1. surface dissociation step C₂H₂(ad) → 2 CH(ad) on ruthenium(101̄1): optB88-vdW//rev-vdW-DF2 (remark: the same calculation in rev-vdW-DF2 missed its lab check) reaction barrier measured from the adsorbed reactant 0.42 eV, transition-state energy referenced to the vapor-phase reactant -2.75 eV
2. reaction Mo(C2H5)Cp2Cl* → MoCp2Cl* + C2H5* on Mo(110): rev-vdW-DF2 (remark: this method missed its lab check; a lower path, on which other bonds change too, may exist) reaction barrier measured from the adsorbed reactant 0.84 eV
3. reaction RhO(chd)* → Rh(chd)* + O* on Rh(111), chd: 1,3-cyclohexadiene: r²SCAN+rVV10//rev-vdW-DF2 (remark: the same calculation in rev-vdW-DF2 missed its lab check; the slab's lower magnetic state isn't used) reaction barrier measured from the adsorbed reactant 0.08 eV